At the r2SCAN meta-GGA level, an O atom (bonded to 1 In, 1 Ga and 1 Zn; 3.18 Å from the defect) at interstitial H (charge +1; as a hydroxyl; nearest metals Ga at 2.4 Å, In at 2.7 Å, Ga at 3.3 Å, Zn at 3.5 Å and Ga at 3.7 Å) in InGaZnO$_{4}$ (amorphous, low density, 4.75 g/cm³) (remark: not checked against measurements; a learned potential made the glass; without the cell's charged background, about 0.2 eV higher per unit of positive charge; with the core hole its sign may differ) shows an initial-state O 1s binding energy relative to the average for oxygen in the defect-free film of 0.24 eV and an initial-state ΔBE(O 1s) vs. the same atom without the defect of 0.12 eV.